Co2Ni (I41/amd), (001) surface, 5.2 Å film; HSE06 hybrid DFT; D(E) averaged from about 0.2 eV below to about 0.2 eV above EF 0.290 states/eV per atom; spin polarisation in the vicinity of the Fermi level -25.76 %; maximum local spin moment 2.177 μ_B
Ga₇AlSe₇S (P3m1), Si at the Ga position (Si_Ga) (site 4 of 7), on 1 of 21 sublattice sites; r2SCAN+D3(BJ); a 3.729 Å; lattice constant c 31.99 Å; ⟨dNN⟩ (dopant site, 4-fold coordination) 2.369 Å; ΔV_atom/V_atom -0.517 %
Ca₅TaN₄F₂ (Amm2), neutral N self-interstitial (Nᵢ), 36-atom simulation cell, with respect to the elemental phases; r2SCAN+SOC (remark: doubtful: it includes the strain energy of another functional's geometry); formation energy -3.05 eV
Li₂HgSiSe₄ (I4̄2m), (100) face, 14.3 Å thick film; optB86b-vdW; CBM depth below vacuum 4.33 eV
ScPd14Zn (P4/mmm), neutral Pd vacancy (site 3 of 5), 32-atom cell; r2SCAN meta-GGA; average outward displacement of the defect's nearest neighbors -0.033 Å; maximum atomic displacement in the host lattice 0.041 Å
Ba₂GeP₂ (P2₁/c), Sn at the Ge position (Sn_Ge), on 1 of 8 sublattice sites; r2SCAN+D3(BJ) (remark: doubtful: it includes the strain energy of another functional's geometry); substitution energy 0.33 eV
Ga3Al2P4Sb (Cm); HSE06 hybrid DFT; computed energy band gap 1.42 eV
Ti4Ta3MoC6 (P1); r2SCAN meta-GGA; average bond length from Mo to its 5 closest atoms 2.184 Å
Zr₂CoAl₈ (P4/mmm), neutral missing Al atom (V_Al) (site 3 of 3), 33-atom host supercell; DFT (PBEsol); D(E) averaged from about 0.4 eV below to about 0.4 eV above EF 0.364 states/eV per atom
Ti₃PdNi₂ (P4/mmm), (101) face, 10.8 Å thick film; vdW-DF2; D(E) averaged from about 0.2 eV below to about 0.2 eV above EF 1.218 states/eV per atom
La₂Pt₃PdSn₂ (P3m1), (112̄0) face, 4.6 Å thick film; HSE06 hybrid DFT (remark: doubtful: it includes the strain energy of another functional's geometry); γ_surf 1.01 J/m2
Hf4Zn2In5 (P2/m); SOGGA11; formation enthalpy -0.20 eV per atom
Pt₂In₃ (P3̄m1), As at the Pt position (As_Pt), on 1 of 12 sublattice sites; DFT-LDA; D(E) averaged from about 0.4 eV below to about 0.4 eV above EF 0.295 states/eV per atom
CoMoP2 (P63/mmc), (11-20) surface, 8.2 Å film; N12; D(E) averaged from about 0.2 eV below to about 0.2 eV above EF 0.756 states/eV per atom
TaW₃Nb (Fmm2); r2SCAN meta-GGA; D(E) averaged from about 0.4 eV below to about 0.4 eV above EF 0.585 states/eV per atom; VRH shear modulus G 96.42 GPa; Young's modulus (Voigt–Reuss–Hill average) 257.8 GPa; isotropic Poisson ratio (VRH) 0.337; speed of sound (longitudinal, polycrystalline) 4.868 km s⁻¹; polycrystalline shear wave velocity 2.415 km s⁻¹
La₃CSb (P6₃/mmc), (101̄0) face, 18.1 Å thick film; DFT (PBEsol); vacuum work function 3.05 eV
SrCo₂PAs (I4mm), (100) face, 7.6 Å thick film; MACE-MPA-0 (machine-learned potential); γ_surf 1.17 J/m2
Rb₂MnF₅ (P4/mmm), Mg at the Mn position (Mg_Mn), on 1 of 4 sublattice sites; rMS-RPBEl (remark: doubtful: the moment doesn't fit the electron count, so bands are partly filled on this k-mesh); M_tot per cell 3.387 μ_B; maximum local spin moment 3.640 μ_B
BaLa₂Pt (R3̄m); PET-MAD-S 1.6 (machine-learned potential); single-crystal elastic constant C44 4.97 GPa; isotropic Poisson ratio (VRH) 0.331; speed of sound (longitudinal, polycrystalline) 2.237 km s⁻¹; polycrystalline shear wave velocity 1.125 km s⁻¹; Debye characteristic temperature from elastic data 108.7 K
UCo₂Ge₂ (Cmmm), Sn at the Ge position (Sn_Ge) (site 1 of 2), on 1 of 12 sublattice sites; DFT (PBEsol); substitution energy 1.26 eV
sodium gallate (NaGaO₂) (I4̄2d), Mg at the Na position (Mg_Na), on 1 of 8 sublattice sites; HSE06 hybrid DFT; computed largest gap near EF 4.016 eV; computed E_gap (HOMO-LUMO) 0.000 eV
Sc₅Pd₂Au (I4/mcm), Zr at the Sc position (Zr_Sc) (12-fold site), on 1 of 20 sublattice sites; r2SCAN meta-GGA; a 7.257 Å; lattice constant c 12.27 Å; ⟨dNN⟩ (dopant site, 12-fold coordination) 3.150 Å; ΔV_atom/V_atom -0.051 %
RbNaPb₂As₂ (P3m1), (112̄0) face, 10.7 Å thick film; HSE06 hybrid DFT; γ_surf 0.39 J/m2
VCoNi₂Si₅ (Imm2), (010) face, 5.7 Å thick film; DFT-LDA; vacuum work function 4.99 eV
BaMg₆Zn₄ (P6̄m2), In at the Zn position (In_Zn) (8-fold site), on 1 of 12 sublattice sites; r2SCAN meta-GGA; D(E) averaged from about 0.4 eV below to about 0.4 eV above EF 0.369 states/eV per atom
PtNi2Si3 (R3m), (11-20) surface, 7.4 Å film; DFT (PBEsol); D(E) averaged from about 0.2 eV below to about 0.2 eV above EF 0.398 states/eV per atom
astatine (At), sheet; r2SCAN meta-GGA; valence band maximum below the vacuum level 5.95 eV
Ca₄Zn₃Cu₃Al₂ (Pm); HSE06 hybrid DFT (remark: doubtful); Ca₂Zn₃Al–Ca₂Cu₃Al mixing energy (P63/mmc endmembers as reference) -1.202 meV atom⁻¹
Ta₅Pt (C2/m), (100) face, 9.6 Å thick film; HSE06 hybrid DFT (remark: doubtful: the cells may differ in a second way, such as a distortion that only some of them made, so their differences needn't come from the stated change); D(E) averaged from about 0.2 eV below to about 0.2 eV above EF 0.794 states/eV per atom
FePd6Zn5 (C2/m); HSE06 hybrid DFT; computed energy band gap 0.00 eV
aluminum monoxide (AlO) (Immm); DFT (PBEsol); bulk elastic modulus 102 GPa
FeCo₃ (P3̄m1), (101̄0) face, 4.2 Å thick film; PBEsol+DMFT; maximum long-time d-shell magnetic moment in the paramagnetic phase 2.329 μ_B; largest instantaneous d-shell moment m_inst 2.644 μ_B